Simulation summary

1. rhombohedral Y2SnI2 (R-3m): HSE calculated band-gap energy 0.31 eV